an O vacancy with 2 N in place of 2 O beside it near the interface of amorphous Al2O3 on amorphous InGaZnO4 (1.2 Å from interface 1 on the amorphous Al2O3 side) was studied in TASK (remark: one site in one model; shallow levels aren't counted; the defect moves or rebonds away from this site; includes a wider rearrangement of the stack), where its stable charge state at the a-InGaZnO4 VBM equals 4 e and its stable charge state at the CBM of amorphous InGaZnO4 equals 0.00 e. Within LDA, (Mg + Ta)-doped rutile TiO2 (8-f.u. cell, Ti sites substituted with 1 Mg and 2 Ta) (stress-free orthorhombic cell (Imm2), most stable ordering examined, axes of the rutile prototype with a ≤ b) (remark: the same calculation in PBEsol on the r2SCAN+rVV10 structure missed its lab check) is found to have an electronic contribution to the permittivity along a of 6.41, an ε∞ along b of 6.41 and an optical dielectric constant along the c axis of 7.22. the aqueous conversion of [TiO(NH3)(H2O)4]²⁺ (octahedral, singlet) to [Ti(NH3)(OH)2(H2O)3]²⁺ (octahedral, singlet) (balanced by liquid water) was studied in r2SCAN-D4/SMD//B3LYP-D4 with no outer waters (remark: not checked against measurements), where its Gibbs energy change under standard-state conditions at 25 °C equals -1.1 kJ mol⁻¹. An O atom (bonded to 1 In and 2 Ga; to 1 In and 3 Ga without the defect; 2.16 Å from the defect) at an O vacancy holding two H (charge +2; as one H on metal and a hydroxyl; the missing O was bonded to 2 Ga and 1 Zn; nearest metals Ga at 2.0 Å, Zn at 2.1 Å, Ga at 2.5 Å, Ga at 3.1 Å and In at 3.4 Å) in InGaZnO4 in the amorphous phase was studied in r²SCAN (remark: not checked against measurements; a learned potential made the glass; without the cell's charged background, about 0.2 eV higher per unit of positive charge; with the core hole its sign may differ), where its initial-state O 1s core-level shift (CLS) from the mean O binding energy in the defect-free film equals 0.22 eV and its initial-state O 1s core-level binding energy shift relative to the same atom in the defect-free structure equals 0.47 eV.